We ran r2SCAN+rVV10 on TbNiSb (100) on Cu2CdSnTe4 (001) and found that its work of separation is 1.67 J/m², its shortest distance across is 2.58 Å and its interface dipole is -0.78 eV.

We ran r2SCAN+rVV10 on SrTa2O6 (100) on rhombohedral LaAlO3 (10-14) and found that its work of separation is 3.14 J/m², its shortest distance across is 1.93 Å and its interface dipole is -0.70 eV.

We ran r2SCAN+rVV10 on the Au (001)/NbC (110) interface and found that its work of separation is 2.72 J/m², its work of adhesion (at most twice the metal's surface energy) is 2.72 J/m², its contact angle is 18 degrees and its spacing is 2.14 Å.

We ran r2SCAN+rVV10 on Mo2GaC (0001) on Nb (111) and found that its work of separation is 4.55 J/m², its shortest distance across is 2.64 Å and its contact potential is 0.81 eV.

We ran r2SCAN+rVV10 on ThTe (110) on tetragonal BaTiO3 (100) (remark: this method failed a lab check: work of separation) and found that its work of separation is 2.36 J/m².

When P42/mnm RuO2(100) on Pm-3m SrZrO3(100) is calculated with r2SCAN+rVV10 (remark: this method failed a lab check: work of separation), the work of separation is 1.27 J/m².

We ran r2SCAN+rVV10 on CrSb (0001) on AgGaTe2 (110) (remark: this method failed a lab check: work of separation) and found that its work of separation is 1.49 J/m².

When Fm-3m Cu(100) on I4/mcm Mo2B(001) is calculated with r2SCAN+rVV10, the work of separation is 4.70 J/m², the shortest distance across is 2.20 Å and the contact potential is -0.44 eV.

We ran r2SCAN+rVV10 on Co2FeAl (100) on CaS (100) (remark: this method failed a lab check: work of separation) and found that its work of separation is 1.23 J/m².

We ran r2SCAN+rVV10 on I-42d CuBSe2(101) on P42/nmc ZrO2(100) and found that its work of separation is 0.81 J/m², its shortest distance across is 1.94 Å and its interface dipole is 1.04 eV.

We ran r2SCAN+rVV10 on GaP (110) on SrTiO3 (110) and found that its work of separation is 1.26 J/m², its shortest distance across is 1.97 Å and its interface dipole is 1.72 eV.

We ran r2SCAN+rVV10 on Fm-3m TaN(100) on Pm-3n V3Sb(100) and found that its work of separation is 2.99 J/m², its shortest distance across is 1.95 Å and its contact potential is -0.35 eV.